crystal	space group	system	functional	remark	E_f [eV atom⁻¹]
Ba2PtPdGe4	Amm2	-	DFT-r2SCAN	-	-0.71
KInBr3	R3	-	DFT-PBEsol	-	-1.30
PdAu3Ga6	P3m1	-	r²SCAN-L	doubtful: it includes the strain energy of another functional's geometry	-0.23
YIn2AlN4	I4/mmm	-	RPA@r²SCAN	-	-0.65
ZrTaS2Te2	P3m1	-	r²SCAN+D3(BJ)	-	-1.08
Mo7Ru	Im-3m	-	DFT-HSE06	-	0.09
NaBe2Zn2P3	R-3m	R-3m order with 100% unlike pairs	DFT-PBEsol	-	-0.25
Zr4Hf5Ti3V4	I4mm	-	PET-OMat-S (machine-learned potential)	-	0.12
Ba3VN3	Cmcm	-	DFT-PBEsol	-	-0.88
Pd2Cu13	P-1	-	DFT-HSE06	doubtful: it includes the strain energy of another functional's geometry	-0.06
Ca4Mn3Zn	Pmm2	-	AM05	-	0.52
In4GaAlP6	Cm	-	DFT-PBEsol	-	-0.28
Sc2Pd4ZnIn	R-3m	-	DFT-r2SCAN	-	-0.84
Ti5Ga	Cmmm	-	DFT (LDA)	doubtful: it includes the strain energy of another functional's geometry	-0.21
LaGaAsBi	C2221	-	DFT-r2SCAN	-	-0.83
W4AuGeC2	P-6m2	-	DFT-HSE06	-	0.21
Fe2NiZnN	P4/mmm	-	WC	doubtful: it includes the strain energy of another functional's geometry	-0.32
Ga2SnTe	I-42d	-	DFT-r2SCAN	-	-0.19
LiScPdGe	P4222	-	mBEEF	doubtful: it includes the strain energy of another functional's geometry	-0.55
Ba2TaGeO6	P4/mmm	-	LAK	doubtful: it includes the strain energy of another functional's geometry	-2.83
LuLi4	I4/m	-	PET-OMAD-S (machine-learned potential)	-	0.16
CsHfSb	P4/nmm	-	r²SCAN+rVV10	doubtful: it includes the strain energy of another functional's geometry	-0.39
Co3Pt2Cu	C2/m	-	optPBE-vdW	doubtful: it includes the strain energy of another functional's geometry	-0.04
RbAgC2	P4/mmm	-	DFT-r2SCAN	-	0.26